| compound | symmetry | theory | result |
|---|---|---|---|
| monoclinic PdPt5B3 | C2/m | DFT (r2SCAN) | Pd 4d PDOS at EF (states/eV/Pd atom) 0.23; Pt 5d PDOS at EF (states/eV/Pt atom) 0.25; B 2p PDOS at EF (states/eV/B atom) 0.19 |
| tetragonal Hf4TaFe5 | P4/mmm | DFT (r2SCAN) | Hf 5d PDOS at EF (states/eV/Hf atom) 0.25; Ta 5d PDOS at EF (states/eV/Ta atom) 0.52; Fe 3d PDOS at EF (states/eV/Fe atom) 0.36 |
| orthorhombic Ta5Ga | Cmmm | DFT (r2SCAN) | Ta 5d PDOS at EF (states/eV/Ta atom) 0.90; Ga 4s PDOS at EF (states/eV/Ga atom) 0.031; Ga 4p PDOS at EF (states/eV/Ga atom) 0.33 |
| orthorhombic Ti2Se | Pnnm | DFT (r2SCAN) | Ti 3d PDOS at EF (states/eV/Ti atom) 0.86; Se 4p PDOS at EF (states/eV/Se atom) 0.051 |
| tetragonal Ag2ZnInS4 | I-4 | DFT (r2SCAN) | Ag 4d PDOS at EF (states/eV/Ag atom) 0.72; Zn 3d PDOS at EF (states/eV/Zn atom) 0.058; In 5s PDOS at EF (states/eV/In atom) 0.008; In 5p PDOS at EF (states/eV/In atom) 0.051; S 3p PDOS at EF (states/eV/S atom) 0.98 |
| Pb2SnGeS5 | Cmc21 | r2SCAN+rVV10 | Pb 6s PDOS at EF (states/eV/Pb atom) 0.005; Pb 6p PDOS at EF (states/eV/Pb atom) 0.009; Sn 5s PDOS at EF (states/eV/Sn atom) 0.068; Sn 5p PDOS at EF (states/eV/Sn atom) 0.025; Ge 4s PDOS at EF (states/eV/Ge atom) 0.008; Ge 4p PDOS at EF (states/eV/Ge atom) 0.011 |
| rhombohedral CaAu2Ga | R-3m | DFT (r2SCAN) | Ca 3d PDOS at EF (states/eV/Ca atom) 0.26; Au 5d PDOS at EF (states/eV/Au atom) 0.077; Ga 4s PDOS at EF (states/eV/Ga atom) 0.071; Ga 4p PDOS at EF (states/eV/Ga atom) 0.66 |
| monoclinic Ba3Cu2As4 | C2/m | r2SCAN+rVV10 | Ba 5d PDOS at EF (states/eV/Ba atom) 0.022; Cu 3d PDOS at EF (states/eV/Cu atom) 0.019; As 4s PDOS at EF (states/eV/As atom) 0.002; As 4p PDOS at EF (states/eV/As atom) 0.059 |
| orthorhombic Ti2VIr3 | Pmmm | DFT (r2SCAN) | Ti 3d PDOS at EF (states/eV/Ti atom) 1.18; V 3d PDOS at EF (states/eV/V atom) 0.98; Ir 5d PDOS at EF (states/eV/Ir atom) 0.35 |
| trigonal Ba3ScTi2O8 | P-3m1 | r2SCAN+U | Ba 5d PDOS at EF (states/eV/Ba atom) 0.076; Sc 3d PDOS at EF (states/eV/Sc atom) 0.75; Ti 3d PDOS at EF (states/eV/Ti atom) 0.96; O 2p PDOS at EF (states/eV/O atom) 0.031 |
| orthorhombic Ti2Te | Cmcm | DFT (r2SCAN) | Ti 3d PDOS at EF (states/eV/Ti atom) 0.78; Te 5s PDOS at EF (states/eV/Te atom) 0.012; Te 5p PDOS at EF (states/eV/Te atom) 0.053 |
| BaCu8P4 | I4/m | DFT (r2SCAN) | Ba 5d PDOS at EF (states/eV/Ba atom) 0.20; Cu 3d PDOS at EF (states/eV/Cu atom) 0.16; P 3p PDOS at EF (states/eV/P atom) 0.46 |
| cubic Nd3InC | Pm-3m | DFT (r2SCAN) | Nd 5d PDOS at EF (states/eV/Nd atom) 0.25; In 5s PDOS at EF (states/eV/In atom) 0.004; In 5p PDOS at EF (states/eV/In atom) 0.30; C 2p PDOS at EF (states/eV/C atom) 0.35 |
| hexagonal BaAu2Ga3 | P6/mmm | DFT (r2SCAN) | Ba 5d PDOS at EF (states/eV/Ba atom) 0.39; Au 5d PDOS at EF (states/eV/Au atom) 0.094; Ga 4s PDOS at EF (states/eV/Ga atom) 0.077; Ga 4p PDOS at EF (states/eV/Ga atom) 0.39 |
| monoclinic PdAg2Au6 | C2/m | DFT (r2SCAN) | Pd 4d PDOS at EF (states/eV/Pd atom) 0.32; Ag 4d PDOS at EF (states/eV/Ag atom) 0.035; Au 5d PDOS at EF (states/eV/Au atom) 0.080 |
| Zr4CoZn | P4/mcc | DFT (r2SCAN) | Zr 4d PDOS at EF (states/eV/Zr atom) 1.42; Co 3d PDOS at EF (states/eV/Co atom) 0.71; Zn 3d PDOS at EF (states/eV/Zn atom) 0.024 |
| Zr5CoSn3 | P63/mcm | DFT (r2SCAN) | Zr 4d PDOS at EF (states/eV/Zr atom) 0.96; Co 3d PDOS at EF (states/eV/Co atom) 0.82; Sn 5s PDOS at EF (states/eV/Sn atom) 0.013; Sn 5p PDOS at EF (states/eV/Sn atom) 0.15 |
| HfMnIr2 | Pmmm | DFT (r2SCAN) | Hf 5d PDOS at EF (states/eV/Hf atom) 0.19; Mn 3d PDOS at EF (states/eV/Mn atom) 0.16; Ir 5d PDOS at EF (states/eV/Ir atom) 0.19 |
| tetragonal YPt7Bi2P2 | I4/mmm | DFT (r2SCAN) | Y 4d PDOS at EF (states/eV/Y atom) 0.092; Pt 5d PDOS at EF (states/eV/Pt atom) 0.18; Bi 6s PDOS at EF (states/eV/Bi atom) 0.037; Bi 6p PDOS at EF (states/eV/Bi atom) 0.42; P 3p PDOS at EF (states/eV/P atom) 0.32 |
| trigonal Ni2IrZn6 | P-3m1 | DFT (r2SCAN) | Ni 3d PDOS at EF (states/eV/Ni atom) 0.74; Ir 5d PDOS at EF (states/eV/Ir atom) 0.68; Zn 3d PDOS at EF (states/eV/Zn atom) 0.011 |
| Sr6Ag2Ga | Fmmm | DFT (r2SCAN) | Sr 4d PDOS at EF (states/eV/Sr atom) 0.68; Ag 4d PDOS at EF (states/eV/Ag atom) 0.029; Ga 4s PDOS at EF (states/eV/Ga atom) 0.031; Ga 4p PDOS at EF (states/eV/Ga atom) 0.65 |
| orthorhombic Ba2SrPt | Pnna | DFT (r2SCAN) | Ba 5d PDOS at EF (states/eV/Ba atom) 0.43; Sr 4d PDOS at EF (states/eV/Sr atom) 0.31; Pt 5d PDOS at EF (states/eV/Pt atom) 0.025 |
| tetragonal Sr2Ir3InSn4 | P-4m2 | DFT (r2SCAN) | Sr 4d PDOS at EF (states/eV/Sr atom) 0.48; Ir 5d PDOS at EF (states/eV/Ir atom) 0.79; In 5s PDOS at EF (states/eV/In atom) 0.047; In 5p PDOS at EF (states/eV/In atom) 0.24; Sn 5s PDOS at EF (states/eV/Sn atom) 0.036; Sn 5p PDOS at EF (states/eV/Sn atom) 0.46 |
| tetragonal Ca2TaPt3Ge4 | P-4m2 | DFT (r2SCAN) | Ca 3d PDOS at EF (states/eV/Ca atom) 0.21; Ta 5d PDOS at EF (states/eV/Ta atom) 0.78; Pt 5d PDOS at EF (states/eV/Pt atom) 0.28; Ge 4s PDOS at EF (states/eV/Ge atom) 0.046; Ge 4p PDOS at EF (states/eV/Ge atom) 0.28 |